At the r²SCAN level, Tl5Si2 (P-3m1, no. 164) shows a formation energy of 0.03 eV/atom. At the PBEsol level, NaSr5Ti4V2N12 (P4mm, no. 99) shows a formation energy of -1.32 eV/atom.